Formula; Symmetry; Case; Theory; Result
zinc-blende SeZn; -; +2% biaxial strain parallel to (001), zero out-of-plane strain; Stillinger-Weber (force field); "energy relative to the unstrained cell 8.087 meV/atom; mean in-plane stress, positive in tension 2.822 GPa"
tetragonal AlN₂Sc; No. 129; under biaxial strain of +0.8% in the (001) plane; PET-OMat-S (machine-learned potential); "energy relative to the unstrained cell 1.480 meV/atom; mean in-plane stress, positive in tension 2.858 GPa"
cubic BN; -; uniaxially strained by +3% along [110]; PET-OMat-S (machine-learned potential); "energy relative to the unstrained cell 12.67 meV/atom; uniaxial stress, positive in tension 22.95 GPa"
B2 AuZn; No. 221; under biaxial strain of +1.6% in the (001) plane; CHGNet 0.3.0 (machine-learned potential); "energy relative to the unstrained cell 0.158 meV/atom; mean in-plane stress, positive in tension 0.149 GPa"
trigonal CaMg₂Sb₂; No. 164; under biaxial strain of -0.5% in the (0001) plane; GGA-PBEsol; "energy relative to the unstrained cell 0.449 meV/atom; mean in-plane stress, positive in tension -0.494 GPa"
rhombohedral KNbO₃; -; uniaxially strained by +1% along [0001]; GGA-PBE; "energy relative to the unstrained cell 0.546 meV/atom; uniaxial stress, positive in tension 1.678 GPa"
AlB2-type B₂Nb; No. 191; uniaxially strained by -1% along [0001]; MACE-MPA-0 (machine-learned potential); "energy relative to the unstrained cell 0.713 meV/atom; uniaxial stress, positive in tension -2.381 GPa"
MgZnO2; P3m1; +4.5% uniaxial strain along [0001]; GGA-PBEsol; "energy relative to the unstrained cell 9.146 meV/atom; uniaxial stress, positive in tension 6.103 GPa"
rhombohedral GaInN₂; No. 160; uniaxially strained by -1.5% along [0001]; GFN1-xTB (tight binding); "energy relative to the unstrained cell 1.369 meV/atom; uniaxial stress, positive in tension -1.888 GPa"
rock-salt MgO; -; under biaxial strain of +2% in the (110) plane; rigid-ion Morse (force field); "energy relative to the unstrained cell 7.786 meV/atom; mean in-plane stress, positive in tension 6.376 GPa"
tetragonal C₂HfSi; No. 115; +1.5% biaxial strain parallel to (001), zero out-of-plane strain; vdW-DF-C09; "energy relative to the unstrained cell 6.976 meV/atom; mean in-plane stress, positive in tension 5.418 GPa"
hexagonal B₂Re; No. 194; uniaxially strained by -0.5% along [0001]; PET-OMAD-S (machine-learned potential); "energy relative to the unstrained cell 0.552 meV/atom; uniaxial stress, positive in tension -4.076 GPa"
rhombohedral CCaN₂; No. 166; under biaxial strain of -0.8% in the (0001) plane; PET-OMAD-S (machine-learned potential); "energy relative to the unstrained cell 0.610 meV/atom; mean in-plane stress, positive in tension -0.873 GPa"
ZrO2; P42/nmc; +2% uniaxial strain along [110]; GGA-PBE; "energy relative to the unstrained cell 5.360 meV/atom; uniaxial stress, positive in tension 7.694 GPa"
trigonal AlBaHSi; No. 156; uniaxially strained by -0.8% along [0001]; revPBE+D3(BJ); "energy relative to the unstrained cell 0.256 meV/atom; uniaxial stress, positive in tension -0.449 GPa"
zinc-blende ZnS; F-43m; +0.8% biaxial strain in the (001) plane; Stillinger-Weber (force field); "energy relative to the unstrained cell 0.648 meV/atom; mean in-plane stress, positive in tension 0.651 GPa"
wurtzite GaN; No. 186; under biaxial strain of -0.75% in the (0001) plane; CHGNet 0.3.0+D3(BJ) (machine-learned potential); "energy relative to the unstrained cell 1.133 meV/atom; mean in-plane stress, positive in tension -2.377 GPa"
cubic Ca₃Cl₃P; No. 221; under biaxial strain of +3% in the (001) plane; GGA-PBEsol; "energy relative to the unstrained cell 13.86 meV/atom; mean in-plane stress, positive in tension 2.825 GPa"
hexagonal KSbZn; No. 187; +4.5% biaxial strain parallel to (0001), zero out-of-plane strain; PET-MAD-S 1.6 (machine-learned potential); "energy relative to the unstrained cell 37.62 meV/atom; mean in-plane stress, positive in tension 3.821 GPa"
Al2PAs; P3m1; +2.4% biaxial strain in the (11-20) plane, other dimensions held; GFN1-xTB (tight binding); "energy relative to the unstrained cell 11.79 meV/atom; mean in-plane stress, positive in tension 3.434 GPa"
cubic In₃La; No. 221; uniaxially strained by +1.5% along [110]; PET-OMAD-S (machine-learned potential); "energy relative to the unstrained cell 1.129 meV/atom; uniaxial stress, positive in tension 0.921 GPa"
C15 HfW₂; No. 227; uniaxially strained by -0.5% along [111]; PET-OMAD-S (machine-learned potential); "energy relative to the unstrained cell 0.338 meV/atom; uniaxial stress, positive in tension -1.199 GPa"
zinc-blende InP; F-43m; -1.5% uniaxial strain along [111]; DFT-LDA; "energy relative to the unstrained cell 1.948 meV/atom; uniaxial stress, positive in tension -1.652 GPa"
cubic Mg₂Si; No. 225; uniaxially strained by +3% along [001]; PW91; "energy relative to the unstrained cell 6.374 meV/atom; uniaxial stress, positive in tension 3.161 GPa"